| crystal | space group | theory | remark | energy of mixing from InGaAs2 and InGaP2 in the R3m structure [meV/atom] |
|---|---|---|---|---|
| monoclinic In3Ga3As2P4 | Cm, no. 8 | DFT-HSE06 | doubtful: it includes the strain energy of another functional's geometry | 3.685 |
| In3Ga3As5P | Cm | DFT-HSE06 | doubtful: it includes the strain energy of another functional's geometry | 9.472 |